Calculated properties

amorphous phase of In-Ga-Zn-O with 1:1:2 cation stoichiometry, Ga atom (bonded to 4 O; 2.29 Å from the defect) at interstitial H (charge -1; as a hydroxyl; nearest metals Ga at 2.3 Å, Zn at 2.5 Å, Ga at 2.5 Å, Ga at 2.8 Å and Zn at 3.0 Å) by r2SCAN meta-GGA (remark: such values missed their lab check; a learned potential made the glass; metals trap two of the electrons, and in HSE06 such forms are almost never as stable as charge +1; includes a lasting rearrangement of the glass) → ⁷¹Ga C_Q 11.9 MHz, electric-field-gradient (EFG) asymmetry η 0.82
ruthenium substituted on the Cu sublattice at the symmetric (112)[1-10] tilt grain boundary in θ-CuAl<sub>2</sub>, 1.21 solute atoms/nm² by DFT (PBEsol) (remark: not checked against measurements; may include another fault beside the boundary; a lower structure may exist) → segregation energy at the most favorable site relative to the corresponding bulk CuAl<sub>2</sub> site, negative if segregating -0.84 eV
zinc-blende GaP [F-43m], vacancy of P next to interstitial H, charge -1, spin 1/2, about Cs symmetry, nucleus: Ga with 4 P at 2.36 to 2.37 Å, 3.96 Å from the atom with the most spin, mean of 2 alike by DD-PBE0 on HSE06 geometries (remark: the isotropic part lacks core polarization) → isotropic hyperfine parameter a(⁶⁹Ga) 102 MHz, anisotropic part (A∥ − a<sub>iso</sub>)/2 of the ⁶⁹Ga hyperfine interaction 4.85 MHz
H<sub>2</sub>O<sub>2</sub>* → 2 OH* on Mo(110) with 2.3 EtCp/nm² preadsorbed, 1.75 nm² surface supercell by harmonic transition-state theory on optB88-vdW//rev-vdW-DF2 (remark: the same calculation in rev-vdW-DF2 missed its lab check on clean surfaces' barriers; no saddle, as the path falls straight to the products) → log10 k<sub>b</sub> (s⁻¹ per site, unit coverages) at 300 °C -32.5
CuAu-I ordered As<sub>2</sub>GaIn [P-4m2, no. 115], Be<sub>Ga</sub>–V<sub>As</sub> center, mostly random alloy modeled as a (001) monolayer superlattice of In and Ga, +2 charge state, Cs point symmetry by RPBE at r²SCAN's lattice → average Be–As bond length (3 bonds of the defect Be, 64-site supercell, single k-point) 2.210 angstrom
reaction of adsorbed Rh(acac)3 with adsorbed O to Rh(acac)2* + CH<sub>3</sub>C(O)<sub>2</sub>CHC(CH<sub>3</sub>)O* on Rh(100), acac: acetylacetonate by r²SCAN+rVV10//rev-vdW-DF2 (remark: the same calculation in rev-vdW-DF2 missed its lab check; the path may rise further; only an estimate, as no saddle converged) → activation energy relative to the separately adsorbed reactants 0.89 eV
amorphous phase of In-Ga-Zn-O with 3:1:1 cation stoichiometry, O atom (of a hydroxyl; neighbours Ga at 1.93 Å (which has 5 O), Ga at 2.11 Å (6 O), In at 2.62 Å (6 O); H at 0.982 Å; 0.98 Å from the defect) at interstitial H (charge +1; as a hydroxyl; nearest metals Ga at 2.4 Å, In at 2.6 Å, Ga at 2.6 Å, In at 2.9 Å and In at 2.9 Å), 1 eV line broadening, absolute energy scale set by the measured peak of ZnO by r²SCAN with a full core hole (remark: such values missed their lab check; a learned potential made the glass) → leading-edge position of the O K-edge XAS at σ<sub>abs</sub> = 0.25 Mb 533.75 eV, intensity-weighted mean energy of the O K-edge absorption (528–548 eV) 539.41 eV, position of the only O K-edge absorption peak 538.2 eV
HfO<sub>2</sub> (amorphous, 6.7 surface F per nm²), surface Hf atom (bonded to 6 O, and to O of the adsorbate; 3.9 Å below the adsorbate-free surface's top heavy atom) beside intact adsorbed HCOOH, surface coverage 0.84 nm⁻² by HSE06 ΔSCF on r²SCAN+rVV10 geometries (remark: its lab check passed, but had no case like this; one small patch, and a learned potential made the glass; the surface is metastable, as it has a lower form; at best metastable, as a reacted form is lower; a bond of the surface opens; less sure for a transition metal in a compound) → ΔE<sub>B</sub>(Hf 4f7/2) relative to the substrate line 0.58 eV
3.9 HF nm⁻² on initially bare Si(111) with the (2×2) adatom–rest-atom reconstruction, surface unit cell of 1.53 nm² by r²SCAN+rVV10 (remark: a rebuilt layer, which a real surface needn't reach; this method missed its lab check on level shifts) → modification-induced vacuum level shift, measured against the potential deep inside the slab 0.50 eV
SiO<sub>2</sub>(101) (α-cristobalite, 4.9 single silanols/nm²), reaction B-O-H* + Ti(OMe)4 → B-O-Ti(OMe)3* + MeOH (next cycle's ligand exchange; following O-H* + BCl3 → O-BCl2* + HCl and then O-BCl2* + H2O → O-BCl(OH)* + HCl and then O-BCl(OH)* + H2O → O-B(OH)2* + HCl; the grafted B is bonded to one O of the surface), 1.63 nm² surface cell by HSE06-D3(BJ)//r²SCAN+rVV10 → calculated HOMO–LUMO gap of the thin slab before reaction (including surface states) 7.70 eV, E<sub>HOMO</sub> − E<sub>vac</sub> of the slab before the reaction step -8.98 eV, position of the initial slab's lowest empty electronic state relative to E<sub>vac</sub> -1.28 eV, calculated E<sub>LUMO</sub> − E<sub>HOMO</sub> of the thin slab in the TS configuration (surface states counted) 5.52 eV, calculated thin-slab E<sub>g</sub> including surface states after reaction and desorption of any gaseous byproduct 5.70 eV, vacuum-referenced highest occupied level of the reacted slab once any volatile product has desorbed -7.71 eV
fluorinated bixbyite In<sub>2</sub>O<sub>3</sub>(111) at a bridging F coverage of 3.4 nm⁻², surface O atom (bonded to Mo of the adsorbate; 3.0 Å above the adsorbate-free surface's top heavy atom) beside reacted MoF6 (split into F5MoO (with O from the slab, on In) and F (on In)), surface coverage 0.56 nm⁻² by r²SCAN+rVV10 (remark: other products may be lower) → O–Mo bond length to the adsorbate 1.66 angstrom
amorphous phase of In-Ga-Zn-O with 2:3:1 cation stoichiometry, O atom (neighbours Ga at 1.80 Å (which has 4 O), In at 2.09 Å (5 O), In at 2.15 Å (5 O); 3.24 Å from the defect) at an O vacancy (charge +2; the missing O was bonded to 2 Ga and 1 Zn; nearest metals Ga at 1.7 Å, Ga at 2.3 Å, Zn at 2.5 Å, Ga at 3.4 Å and Zn at 3.7 Å) by LAK ΔSCF on r²SCAN geometries (remark: not checked against measurements; a learned potential made the glass; includes a lasting rearrangement of the glass; without the cell's charged background, about 0.2 eV higher per unit of positive charge) → O 1s XPS binding energy shift vs. the mean over O atoms in the defect-free film 0.11 eV
Ni<sub>2</sub>Si [Pnma, no. 62], Cl hopping between interstitial positions, highest saddle point for 3D diffusion, Cl coordinated by 5 Ni and 2 Si, host Ni displaced from lattice sites by r2SCAN meta-GGA (remark: rough, from a coarse k-mesh) → defect relaxation volume 25.5 Å³
ZnInGaO4 [R3m], Sr on Ga's site, ordered model, charge -1 by DFT (PBEsol) (remark: its small supercell probably lowers the symmetry) → shortest Sr–O distance around Sr (×3) 2.24 angstrom, Sr–O stretching force constant for the 3 nearest O neighbors 8.6 eV/Å², distance between Sr and its 4th closest O neighbour 2.29 angstrom, Sr–O stretching force constant for the 4th nearest O atom 6.2 eV/Å², distance between Sr and its 5th closest O neighbour 2.36 angstrom, Sr–O stretching force constant for the 5th nearest O atom 4.6 eV/Å²
polar orthorhombic (Pca21) HfO<sub>2</sub> with Lu on 6.25% of the cation sites and compensating vacancies on 1.56% of the O sites, (001) film, -2% biaxial strain, Hf<sub>30</sub>Lu<sub>2</sub>O<sub>63</sub> SQS cell, homogeneous polarization switching with polar and spacer layers interchanged by DFT (PBEsol) (remark: the same calculation in r2SCAN+rVV10 missed its lab check; real films switch at far lower fields) → E<sub>c</sub>,int from the path's maximum slope, forward direction 14.2 MV/cm, intrinsic E<sub>c</sub> from the steepest slope of the path (backward) 12.4 MV/cm
H_i defect near the interface of the h-BN/monolayer WSe<sub>2</sub> heterostack, 0.5 Å into monolayer WSe<sub>2</sub> from interface 2, bonded to 1 N in charge state +1 and to 1 B in charge state -1 by HSE06+D3(BJ) (remark: one site in one model; a metastable level; includes a wider rearrangement of the stack; not converged with the cell's size; this method missed its lab check; includes rebonding) → ε<sub>vert</sub>(0 → -1) − E<sub>VBM</sub>(monolayer WSe<sub>2</sub>) 1.43 eV, structural relaxation energy after vertical charging, q = 0 to q = -1 0.46 eV, ε<sub>vert</sub>(-1 → 0) − E<sub>VBM</sub>(monolayer WSe<sub>2</sub>) 0.16 eV, structural relaxation energy after vertical charging, q = -1 to q = 0 0.82 eV, ΔQ (0/-1) 3.2 amu^½ Å
baddeleyite (O<sub>2</sub>Zr), Nb<sub>Zr</sub>–Sr<sub>Zr</sub> center, charge 0, spin 1/2, about C1 symmetry, nucleus: Zr with 7 O at 2.03 to 2.25 Å, 3.12 Å from the atom with the most spin by DD-PBE0 on HSE06 geometries (remark: this charge is never the stable one; the isotropic part is numerically unsure by about 3 MHz; the isotropic part lacks core polarization) → isotropic ⁹¹Zr HFCC 4.18 MHz
free monolayer of h-BN, recoil ejection of N from the surface, kicked atom N, the highest in the slab, with 3 N-B bonds to the surface, launched at 25° to the outward surface normal, azimuth random among open directions, cell area 4.06 nm², 0 K by r²SCAN molecular dynamics → min. recoil energy required for ejection 20.2 eV, minimum recoil energy for ejection over the removal energy at frozen geometry 1.53
bare Pt(111), F atom (in F5W; bonded to W; F-W 1.86 Å; one of 4 alike) of the adsorbed product of the step WF6 → WF5* + F*, coverage 0.94 per nm² by RPBE ΔSCF on r²SCAN+rVV10 geometries (remark: not checked against measurements; the program warned about the relaxation's electronic state; the product may have lower forms) → BE(F 1s) + Φ(adsorbate-free surface) − BE(F 1s, F bonded to W in WF<sub>6</sub> gas) -3.60 eV
amorphous Ga-Zn oxide (Ga:Zn = 5:1), O atom (neighbours Ga at 1.82 Å (which has 4 O), Ga at 1.88 Å (4 O), Zn at 1.99 Å (4 O)), defect-free, quenched sample 3, 1 eV broadening, energy scale calibrated to ZnO's measured peak by LAK with a full core hole on r²SCAN geometries (remark: not checked against measurements; a learned potential made the glass) → maximum cross-section σ<sub>max</sub> of the 1st of 4 O K-edge absorption peaks 1.24 Mb, absolute height of the 2nd of 4 peaks in the oxygen K-edge absorption spectrum 0.88 Mb, maximum cross-section of the 3rd of 4 peaks in the O K-edge absorption spectrum 0.49 Mb, O K-edge absorption cross section at the 4th of 4 peaks 0.40 Mb
amorphous phase of In-Ga-Zn-O with 5:1:6 cation stoichiometry, O atom (bonded to 3 In and 1 Zn; 3.22 Å from the defect) at an O vacancy (charge 0; the missing O was bonded to 1 In and 3 Zn; nearest metals In at 1.8 Å, Zn at 1.9 Å, Zn at 2.1 Å, Zn at 2.7 Å and Zn at 3.7 Å) by HSE06 on r²SCAN geometries (remark: such values missed their lab check; a learned potential made the glass) → ¹⁷O C_Q 2.01 MHz
Zn_Ti in TiSi(210) (Si/Ti-terminated, site depth 5.1 Å), axis convention b < c < a by BEEF-vdW on rescaled rev-vdW-DF2 geometries (remark: the same calculation in rev-vdW-DF2 missed its lab check on pure metals) → reaction energy ΔE for host + Zn(s) → Zn-substituted host + Ti(s) 3.15 eV
Ar at the Cu(111)/β-Si<sub>3</sub>N<sub>4</sub>(0001) coincidence interface, one impurity atom per 0.50 nm², near-coincidence match of 9:1 surface cells, in-plane rotation 0°, misfit accommodated by straining Si<sub>3</sub>N<sub>4</sub> -0.3% and -0.3% by RPBE (remark: the same calculation in r2SCAN missed its lab check; an idealized interface, with no sites tried inside the Si3N4; the conductor would break within itself first; the fracture surfaces are metastable; includes a transfer of charge that parted faces wouldn't have) → Rice-Wang ΔW<sub>sep</sub> per solute, solute retained on the cleaved Si<sub>3</sub>N<sub>4</sub> surface (< 0 embrittling) -3.63 eV
AlN(0001) with its top Al layer fully capped by OH and H<sub>2</sub>O in a 3:1 ratio, O atom (bonded to Mo; accepting 2 H bonds from O; one of 2 alike) of intact adsorbed MoO2Cl2, surface coverage 1.00 nm⁻² by r²SCAN on r²SCAN+rVV10 geometries (remark: the slab has an unscreened polarization field; the surface is metastable, as it has a lower form; less sure, as electrons probably drifted into a level that the hole pulls down) → O Bader charge (core-hole state, incl. hole charge) -0.60 e, increase in the adsorbate's Bader electron population with the core hole (an overestimate of the charge transfer) 0.23
H-capped 4H-SiC(000-1) with 6.1 H per nm² swapped for I (one H on every top C before exchange), surface unit cell of 0.98 nm² by r²SCAN+rVV10 (remark: on the hexagonally stacked one of this polytype's two terraces) → mean Bader charge before modification of surface C bonded to 1 I of the added atoms -2.19 e, mean Bader charge of surface C bonded to 1 added I, after modification -2.24 e, initial mean bond distance to back-bonded Si neighbors, intact bonds, for surface C that takes up 1 added I 1.873 angstrom, average length of the unbroken C–Si back bonds after surface modification, for surface C atoms with 1 added I attached 1.883 angstrom
β-Si<sub>3</sub>N<sub>4</sub>(0001) slab covered with 6.0 F/nm² and 6.0 NH/nm², etch step (*N)2SiF2 + COF2(g) → (*N)SiF3 + *N(COF) (COF2 breaking the Si-N back bond; once the site has reacted with 1 HF; the site also has a dative bond to *NH2), 1.50 nm² supercell by transition-state theory on rev-vdW-DF2//r²SCAN+rVV10 (remark: r2SCAN+rVV10 missed its lab check on barriers) → log10(r/s⁻¹) for barrier crossing per vacant site from the gas at 1 Torr and 25 °C -19.1, log10(r/s⁻¹) for barrier crossing per vacant site from the gas at 1 Torr and 250 °C -11.0, log10(r/s⁻¹) for barrier crossing per vacant site from the gas at 1 Torr and 600 °C -6.4, log₁₀[k(25 °C)/s⁻¹] for reaction from the adsorbed complex -11.2, log₁₀[k(250 °C)/s⁻¹] for reaction from the adsorbed complex -2.0
α-Al2O3 [R-3c], C on O's site next to Mg on Al's site, charge -1, spin 1, about C1 symmetry, nucleus: Al with 5 O at 1.85 to 1.99 Å and 1 C at 2.07 Å, 2.07 Å from the atom with the most spin by HSE06 hybrid DFT (remark: the isotropic part lacks core polarization) → ²⁷Al isotropic hyperfine coupling constant 38.4 MHz, ²⁷Al dipolar hyperfine coupling b (A<sub>∥</sub> = a<sub>iso</sub> + 2b) 6.27 MHz
dissociation of adsorbed Al(CH3CH(CH2)CH3)Cl2 into adsorbed AlCl2 and adsorbed CH3CH(CH2)CH3 on Al/Ru-terminated RuAl(110) by rev-vdW-DF2 (remark: this method missed its lab check) → intrinsic activation energy of the surface step, from the adsorbed reactant 0.54 eV, E<sub>TS</sub> relative to the gas-phase reactant -2.03 eV
unpassivated germanium (100) in the p(2×2) tilted-dimer structure, surface Ge atom (bonded to 3 Ge, and to O of the adsorbate; 0.4 Å below the adsorbate-free surface's top heavy atom) beside the adsorbed product of the step MeOH → OMe* + H* (MeOH dissociates at a bond to H), surface coverage 0.78 nm⁻² by r²SCAN ΔSCF on r²SCAN+rVV10 geometries (remark: a 3p hole stands in for the 3d one; the product may have lower forms) → Ge 3d5/2 BE (vs. E<sub>vac</sub> of the adsorbate-free surface, one-point calibration to experiment) 34.32 eV, ΔE<sub>B</sub>(Ge 3d5/2) relative to the substrate line 0.52 eV, initial-state component of the Ge 3d5/2 binding energy shift with respect to the substrate line 0.25 eV, core-hole screening contribution to the Ge 3d5/2 BE shift relative to the substrate signal 0.27 eV
the aqueous conversion of [Fe(C5H11NO2S)(OH)(H2O)4]²⁺ (octahedral, sextet, ligand bound by 1 carboxyl O, protonated at amine N) to [Fe(C5H11NO2S)(OH)(H2O)3]²⁺ (octahedral, sextet, ligand bound by 1 carboxyl O and 1 thioether S, protonated at amine N), balanced by liquid water; ligand, in any protonation state: L-methioninate by LC-ωPBE-D3(BJ)/SMD//B3LYP-D4 with no outer waters (remark: not checked against measurements) → standard Gibbs free energy change at 25 °C -7.1 kJ mol⁻¹
bare bixbyite Y2O3(111), etch step Br2(g) → Br (on 1 O) + Br (on 3 Y) (Br2 breaking its Br-Br bond), 1.94 nm² cell by r²SCAN+rVV10 (remark: not checked against measurements) → relative energy of the product (separated reactants = 0) -2.11 eV
amorphous oxide of In and Zn in the atomic ratio 2:1, In atom (bonded to 6 O at 2.07 to 2.42 Å), defect-free, melt-quenched sample 8 by r2SCAN meta-GGA (remark: such values missed their lab check, which had only other elements; a learned potential made the glass) → ¹¹⁵In quadrupolar coupling constant C_Q 166 MHz, electric-field-gradient (EFG) asymmetry η 0.77